Q: What does RPBE give for the (001) face of karrooite (magnesium dititanate) (space group Cmcm, orthorhombic) (5.1 Å film)?
A: The ionization potential is 5.59 eV.

Q: What does TPSS give for the (010) face of AlBN₂ (space group Pmc2₁, orthorhombic) (10.0 Å film)?
A: The electron affinity is 3.04 eV.

Task: estimate the r2SCAN meta-GGA result for K2WBr6 (space group Fm-3m).
Answer: energy of formation -1.27 eV per atom
Experimentally, K2WBr6 (phase not stated) has a formation enthalpy of -1.249 eV/atom (single crystal, 298 K).

Task: estimate the DFT (PBEsol) result for a neutral Mg vacancy in MgCdSn2O6 (space group R3) (40-atom cell).
Answer: net spin moment of the cell 2 μB and largest spin moment on one atom 0.137 μB

Q: What does r2SCAN meta-GGA give for the (100) face of TaMo (space group Cmmm, orthorhombic) (6.5 Å film)?
A: The surface energy is 3.57 J/m².

Task: estimate the DFT-LDA result for Zn₂Ti₃O₈ (space group R3̄m, rhombohedral).
Answer: computed widest gap near the Fermi level 1.779 eV and computed gap between filled and empty levels 1.779 eV

Task: estimate the HSE06@PBE result for the (100) face of ferroelectric orthorhombic hafnium oxide (10.4 Å film).
Answer: computed band gap 5.94 eV
In the lab, bulk HfO2 (amorphous) shows a band gap of 5.7 eV (electron energy loss spectroscopy).

Task: estimate the PET-OMat-S (machine-learned potential) result for the (110) face of HfSnS₄ (space group Imma, orthorhombic) (5.1 Å film).
Answer: surface energy 0.33 J/m²

Q: What does DFT (PBEsol) give for the (100) face of TaWO₄ (space group Cmmm, orthorhombic) (10.5 Å film)?
A: The density of states within about 0.2 eV of the Fermi level is 0.453 states/eV per atom.

Task: estimate the r2SCAN+D3(BJ) result for the (100) face of BaCdSbF (space group P4/nmm, tetragonal) (4.6 Å film).
Answer: electron affinity 2.87 eV

Task: estimate the AM05 result for the (101̄0) face of TiMoN₂ (space group P3̄m1, trigonal) (9.8 Å film).
Answer: density of states within about 0.2 eV of the Fermi level 0.470 states/eV per atom

Task: estimate the DFT (PBE) result for the (100) surface of TaNbN2 (space group Amm2) (13.3 Å film).
Answer: surface energy 3.01 J/m²